LaRuGe [P4/nmm] by DFT (PBEsol) => volume per atom 21.4 A^3/atom
In2Ga4Te5Se [Cm] by rVV10 => electron effective mass m* 0.09 mₑ
YCu3Ga2 [P63/mmc], Ge_Ga defect, 1 in 12 by hybrid DFT (HSE06) => near-Fermi-level density of states (DOS, window half-width ≈ 0.4 eV) 0.353 states/eV per atom
SrPbSe2 [R-3m] by SevenNet-0 (machine-learned potential) => min. optical phonon freq. at Γ (imag. as negative) 39.68 1/cm
LaIrRhSb2 [P4/nmm], neutral Sb vacancy (5-fold site), 30-atom cell, from the pure elements by PET-OMat-S (machine-learned potential) => defect formation energy 3.63 eV
Sr2FeNbO6 [Fm-3m] by DFT (r2SCAN) => near-Fermi-level density of states (DOS, window half-width ≈ 0.4 eV) 0.015 states/eV per atom, maximum site-projected spin moment 4.130 μ_B
SrNiSnPb2 [I4mm] by DFT (r2SCAN) => volume per atom 26.5 A^3/atom
Sr2Pt2Al3 [C2/m], (001) facet, 12.9 Å film by r²SCAN+SOC => work function Φ 3.26 eV
YScN2 [Cmmm], O_N defect (site 4 of 4), 1 in 24 by r²SCAN+rVV10 => calculated largest energy gap near the Fermi level 0.477 eV, calculated gap between the highest occupied and lowest unoccupied levels 0.000 eV
BiIn3Se6 [P21/m] by r²SCAN+D3(BJ) => unit-cell edge length a 11.15 Å, b 4.032 Å, lattice parameter c 13.14 Å
Pt2CuAl [I4/mmm], (100) facet, 6.0 Å film by r²SCAN+SOC => γ_surf 2.03 J/m²
Hf4NbN4 [I4/m], H_i[0] defect, 36-atom cell by vdW-DF3-opt1 => near-Fermi-level density of states (DOS, window half-width ≈ 0.4 eV) 0.305 states/eV per atom